Simulation summary

PBEsol gives MnNiP (Pnma, #62) a magnetic moment per atom of 0.64 μ_B/atom.
PBEsol predicts that MnWO4 (P2/c) (spins ferromagnetic) has a computed band gap Eg of 0.45 eV.